monoclinic CdCl (cadmium monochloride) in C2/m by r2SCAN+rVV10 => calculated minimum vertical gap of the isolated monolayer minus its band gap 0.37 eV, monolayer ionization potential 6.14 eV, vacuum level difference across the freestanding monolayer 0.00 eV, calculated Eg(monolayer) − Eg(bulk) 0.64 eV, total magnetic moment per area of an isolated single layer 0 μB per nm²
trigonal Y3Cl7 in P3m1 by r2SCAN+D4 => calculated minimum vertical gap of the isolated monolayer minus its band gap 0.00 eV, monolayer ionization potential 4.70 eV, vacuum level difference across the freestanding monolayer 0.18 eV, calculated Eg(monolayer) − Eg(bulk) 0.20 eV, total magnetic moment per area of an isolated single layer 0 μB per nm²